When Na4MgFe3(PO4)4 [P-1] is calculated with r2SCAN+U (remark: the magnetic order is undecided), the largest local moment is 3.45 μ_B, the saturation magnetisation μ_0M_s is 0.15 T and the min(E_non-FM) − EFM is -2 meV per magnetic atom.